crystal, space group, theory, V/N [Å3/atom]
sulvanite Cu3NbTe4, P-43m, r²SCAN+rVV10, 25.7
ordered Ba₀.₅Ca₀.₅Sn, "Pmmn, No. 59", PBE, 35.4
Y₂Ir₂I, "P-6m2, No. 187", PBE, 27.2
NaSb(BO₃)₂, "R-3, No. 148", r2SCAN, 10.7